With r2SCAN meta-GGA, we obtain for a neutral Cl vacancy in K2SCl6 (space group Fm-3m) (36-atom cell) a net spin magnetic moment per cell of 0.999 μB and a highest spin moment of any atom of 0.365 μB.